Calculated properties

Zr$_{4}$Ni$_{3}$Pt (space group Pmm2, orthorhombic)
functional: DFT-r2SCAN
ρλ along the worst axis: 22.0 ×10⁻¹⁶ Ω m²